Simulation summary

## amorphous mixed oxide of indium, gallium and zinc in the atomic proportions 1:1:2, O atom (bonded to 4 Zn at 1.90 to 2.02 Å), quenched structure 8, no defects
HSE06 on r²SCAN geometries results
remark: such values missed their lab check; a learned potential made the glass
¹⁷O quadrupolar coupling constant C_Q: 3.24 MHz